Computed values

1. TaNbV2O10 [Pm]: PBE+U (remark: doubtful: it includes the strain energy of another functional's geometry) mixing enthalpy with respect to P2/m TaVO5 and P2/m NbVO5 0.083 meV/atom